GW (G0W0@r2SCAN) run on ordered SrHf₀.₅Ti₀.₅O₃ (P4/mmm, no. 123), under 10 GPa finished: strong optical absorption onset E_onset at 10 μm⁻¹ = 5.143 eV, reflectance at 589 nm = 12.15 %, refractive index at 589 nm = 2.070, imaginary refractive index (589 nm) = 0.000, refractive index at 193 nm = 2.191, imaginary refractive index (193 nm) = 1.176
r2SCAN run on Nb₂AuC (P6₃/mmc, no. 194), +1% (112̄0) biaxial strain finished: lattice strain perpendicular to the (112̄0) planes = -0.885 %